compound  space group  functional  result  experiment
AgZn5C3  #26  DFT (r2SCAN)  density 6.56 g/cm³; energy above competing phases 32 meV/atom; states at Fermi level 0.14 per eV per atom  -
FeAsTe  #14  DFT (r2SCAN)  density 7.98 g/cm³; energy above competing phases -4 meV/atom; cohesive energy 3.38 eV/atom  density = 7.98 g/cm³ (arsenopyrite type, 298 K, X-ray density)
CuGaAl2O5  #12  DFT (r2SCAN)  density 4.87 g/cm³; energy above competing phases 64 meV/atom; cohesive energy 5.58 eV/atom  -
Zr2Zn2Sn  #141  DFT (r2SCAN)  density 7.42 g/cm³; energy above competing phases 124 meV/atom; cohesive energy 3.88 eV/atom; states at Fermi level 0.33 per eV per atom  -
NaSr6Ni3O12  #155  DFT (r2SCAN)  density 5.35 g/cm³; energy above competing phases 7 meV/atom; cohesive energy 4.94 eV/atom  -
Co2NbSn  #139  DFT (PBEsol)  density 9.70 g/cm³; energy above competing phases 132 meV/atom; states at Fermi level 0.71 per eV per atom  Co2NbSn (AlCu2Mn type, Fm-3m): density = 9.43 g/cm³ (X-ray density)
Cs3Au3Bi2  #72  DFT (r2SCAN)  density 6.91 g/cm³; energy above competing phases 58 meV/atom; cohesive energy 2.52 eV/atom  -
MgScZrN3  #12  DFT (r2SCAN)  density 4.90 g/cm³; energy above competing phases 6 meV/atom; cohesive energy 6.09 eV/atom  -